Calculations on Li2SnTe3 [Imm2, No. 44] with DFT-HSE06 yield a calculated min. direct gap of 1.283 eV.
Calculations on La2Te2S [R-3m, No. 166] with evGW0@r2SCAN yield a calculated min. direct gap of 2.423 eV.
Calculations on C6H8N2S2 [P21/c, No. 14] (pressure: 4.5 GPa) with rev-vdW-DF2 yield a calculated min. direct gap of 1.449 eV.
With DD-PBE0, we obtain for C20H28S4 [P-1, No. 2] a calculated min. direct gap of 3.664 eV.
Calculations on Y2SSe2 [R3m, No. 160] with r2SCAN+rVV10 yield a calculated min. direct gap of 2.917 eV.
Calculations on RbBiCl6 [R-3m, No. 166] with BEEF-vdW yield a calculated min. direct gap of 0.530 eV.
With DFT-HSE06, we obtain for SrPbSn2O6 [I-42m, No. 121] a calculated min. direct gap of 3.637 eV and a median optical transition energy of 9.161 eV.
With DFT-PBEsol, we obtain for Rb2CaSe2O8 [R-3m, No. 166] ((0001) biaxial strain, ε = -0.75%) a calculated min. direct gap of 3.650 eV.
Calculations on Cd6MgZnS6Se2 [Fmm2, No. 42] ((010) biaxial strain, ε = +2.4%) with M06-SX yield a calculated min. direct gap of 1.960 eV.
With HSE06@PBE, we obtain for zinc-blende AlAs [F-43m] (-3% biaxial strain in the (001) plane) a calculated min. direct gap of 2.906 eV. In experiments on unstrained AlAs (F-43m), the smallest direct gap is 3.1 eV.
With DFT-HSE06, we obtain for HfTi2Fe3Rh3Ga3 [Imm2] (on the lattice of HfTi2Fe3Co3Ga3) (remark: doubtful) a calculated min. direct gap of 0.860 eV.
With PBEsol+D3(BJ), we obtain for Cs2BaCd2S4 [C2/m] a calculated min. direct gap of 1.668 eV.
Calculations on zirconium triselenide [Cmcm, No. 63] (pressure: 1 GPa) with HSE06+D3(BJ) yield a calculated min. direct gap of 1.240 eV.
With TPSSh, we obtain for K2GeBr6 [I4/m, No. 87] a calculated min. direct gap of 1.842 eV.
Calculations on 4H-silicon carbide with DFT-HSE06 yield a calculated min. direct gap of 4.410 eV and a hole effective mass (harmonic mean over directions) of 0.583 mₑ. As measured, it has a hole mass of 1 m_e (4H, density-of-states). As measured, SiC (cubic, F-43m) has a smallest direct gap of 6.0 eV (300 K).
With rev-vdW-DF2, we obtain for C2I4O2Pt2 [C2/c, No. 15] a calculated min. direct gap of 1.371 eV.
Calculations on PbCd3SeTe3 [R3m, No. 160] with DFT-r2SCAN yield a calculated min. direct gap of 1.439 eV.
With DFT-PBEsol, we obtain for CaTlInPbCl6 [R3, No. 146] (at the lattice parameters of CaTlInPbBr6) a calculated min. direct gap of 3.410 eV.
With sX-LDA, we obtain for Al2Ge2O7 [C2/c] a calculated min. direct gap of 5.366 eV.
With DD-r2SCANH, we obtain for Ca3PClBr2 [P4/mmm, No. 123] (at the lattice parameters of Ca3AsClBr2) a calculated min. direct gap of 3.333 eV.
With DFT-HSE06, we obtain for CdPbF6 [R-3, No. 148] a calculated min. direct gap of 3.759 eV.
With DFT-HSE06, we obtain for Mg3Al2P4 [C2/c, No. 15] (pressure: 1.5 GPa) a calculated min. direct gap of 2.147 eV and a median optical transition energy of 5.388 eV.
With DFT-HSE06, we obtain for CsInSe3 [Cc, No. 9] (at the lattice parameters of CsAlSe3) a calculated min. direct gap of 2.692 eV.
With PBEsol+SOC, we obtain for Na4UO5 [I4/m] (+1.5% uniaxial strain along [001]) a calculated min. direct gap of 1.907 eV.
Calculations on HfSiO4 [I41/amd] (+1% uniaxial strain along [001], other dimensions held) with DFT-r2SCAN yield a calculated min. direct gap of 6.370 eV.
Calculations on InGaTe3 [P61, No. 169] with B1WC yield a calculated min. direct gap of 1.804 eV.
Calculations on KRbCd2Sb2Cl12 [C2, No. 5] with DFT-HSE06 yield a calculated min. direct gap of 4.365 eV.
With r2SCAN+D3(BJ), we obtain for CdN6 [P21/c, No. 14] (at the lattice parameters of ZnN6) a calculated min. direct gap of 3.175 eV.
With PBE0@PBE, we obtain for HfSi2O6 [C222, No. 21] (at the lattice parameters of GeSi2O6) a calculated min. direct gap of 7.367 eV.
With EV93, we obtain for Y2ScInN4 [Pmmm, No. 47] a calculated min. direct gap of 0.931 eV.
Calculations on K3ClBr2 [P-3m1, No. 164] with DFT (LDA) yield a calculated min. direct gap of 4.580 eV.
With DD-RSH-CAM, we obtain for C6H10N4O [P-1, No. 2] (pressure: 0.5 GPa) a calculated min. direct gap of 7.492 eV.